According to transition-state theory on r2SCAN+rVV10, the reaction OH* + Si(nBu)(OH)3 → C4H11O3Si* + H2O (Si(nBu)(OH)3 = butyltrihydroxysilane) on a-SiO2 with a surface OH coverage of 4.1 per nm² (1.45 nm² cell, gas at 10 Pa) (remark: this method missed its lab check on sticking probabilities; one patch of a glass that a learned potential made; the adsorbed and transition states count from slightly different forms of the surface; the reference surface relaxed to a lower form; the slab has a lower form; with estimated vibrations) has an Arrhenius activation energy Ea with the adsorbed state as initial state, T = 250 °C of 1.18 eV, a base-10 logarithm of the Arrhenius A factor for reaction from the adsorbed precursor state in s⁻¹ at 250 °C of 13.4 and a common logarithm of the forward reaction rate coefficient (per second, from the adsorbed state) at 250 °C of 2.0. According to transition-state theory on ωB97M-V//r2SCAN+rVV10, the etch step (*Si)2(*SiF)GeF + HF(g) → (*Si)(*SiF)GeF2 + *SiH (HF breaking the Ge-Si back bond; Ge in place of the reacting Si atom) on Si(100)-(2×1) passivated with one F per dimer atom (two per dimer) (1.18 nm² cell) (remark: r2SCAN+rVV10 missed its lab check on barriers) has a log10(rate/s⁻¹) per free site, from the gas at 1 Torr and 25 °C of -21.4, a log10(rate/s⁻¹) per free site, from the gas at 1 Torr and 250 °C of -10.9, a log10(rate/s⁻¹) per free site, from the gas at 1 Torr and 600 °C of -5.3, a common logarithm of the elementary-step rate constant in s⁻¹ at 25 °C, referenced to the adsorbed state of -20.2, a common logarithm of the elementary-step rate constant in s⁻¹ at 250 °C, referenced to the adsorbed state of -6.0 and a common logarithm of the elementary-step rate constant in s⁻¹ at 600 °C, referenced to the adsorbed state of 1.5. According to r2SCAN, a Ga atom (bonded to 4 O at 1.84 to 1.87 Å) (the 2nd highest in coupling of 3 such) in amorphous-phase InGaZnO4 (defect-free, quenched sample 8) (remark: such values missed their lab check; a learned potential made the glass) has a ⁷¹Ga quadrupolar coupling constant C_Q of 10.0 MHz and an EFG tensor asymmetry of 0.50. At the LDA on r2SCAN+rVV10 geometries level, an O vacancy at the 180° domain wall on (010) in polar orthorhombic (Pca2₁) HfO2 (with the tetragonal pattern kept and the polar layers in register, at -1% biaxial strain across the polar axis, charge +2, defect at (0.25, 0.25, 0.25) of the non-polar parent's cell, 4-fold O site, one defect per 53 Å² of wall, wall moving with oxygen staying in its cation tetrahedron) (remark: not checked against measurements) shows a domain-wall propagation barrier in the absence of the defect, at equal wall area of 0.128 eV. At the RPBE level, F at a Σ = 13 (31-40)[0001] symmetric tilt GB in hexagonal close-packed Ru (one solute atom per 0.83 nm²) (remark: the same calculation in r2SCAN missed its lab check) shows a minimum segregation energy over all sites, relative to a substitutional site in bulk Ru (negative if bound) of -1.80 eV. According to r2SCAN+rVV10, a surface Mo atom (bonded to 10 Mo, and to 2 C of the adsorbate; 0.1 Å above the adsorbate-free surface's top heavy atom) beside intact adsorbed PhSH on bare Mo(110) (coverage 0.89 per nm²) (remark: at best metastable, as a reacted form is lower) has a min. Mo-Mo bond distance of 2.72 Å, a Mo-Mo bond length (max) of 3.18 Å, a minimum Mo–C bond distance to the adsorbed species of 2.29 Å and a d_max(Mo–C_ads) of 2.60 Å.